Simulation summary

Sc at the (10-12)[1-210] symmetric tilt grain boundary in hcp Ru, substituting for Ru, 2.92 solute atoms per nm²
functional: r2SCAN
minimum Sc-Ru distance: 2.63 Å
scandium solute charge by Bader partitioning: 1.54 e
change in grain boundary normal expansion with respect to the clean boundary: 0.11 Å